First-principles data

Compound & Symmetry & System & Functional & Remark & Result \\
\hline
AlSc₄InN₆ (aluminum scandium indium nitride) & C2/m, No. 12 & - & DFT-PBEsol & - & mean electron mass 0.40 electron masses \\
Sn₂VSe₆ (tin vanadium selenide) & - & 2D slab, isotropic in-plane strain of +1.5% & DFT (LDA) & - & net moment 0.1 μB per atom \\
Pb₂RuGeO₆ & I4/m, No. 87 & - & SevenNet-0 (machine-learned potential) & - & energy of formation -1.2 eV per atom \\
GeSiO₄ & Cmmm, No. 65 & P = 8 GPa & DFT-PBE & - & hole mass (harmonic mean over directions) 1.276 m_e \\
gallium(II) sulfide (GaS) & P6₃/mmc, No. 194 & NiAs-type input structure & PBEsol+D3 & - & density of states within about 0.2 eV of the Fermi level 0.288 states/eV per atom; mean Fermi velocity 7.720 10⁵ m/s; energy relative to the P63/mmc structure 190.9 meV/atom \\
trirutile-type lithium hexafluorotitanate & - & -0.5% strain applied along the [100] axis & DFT-PBE & without LO-TO splitting & top optical phonon 674 cm⁻¹ \\
Sc₂AlGa₃N₆ (scandium aluminum gallium nitride) & Cm, No. 8 & - & DFT-PBE & - & energy of formation -0.7 eV per atom \\
HfWC2 & Pmm2 & - & PET-MAD-S 1.6 (machine-learned potential) & - & volume 12 Å³ per atom \\